Simulation summary

WC predicts that Cd3ZnTe2S2 in Pmm2 (remark: doubtful: it includes the strain energy of another functional's geometry) has an energy of mixing from Cd3ZnS4 and Cd3ZnTe4 in the Pmm2 structure of 39.32 meV/atom.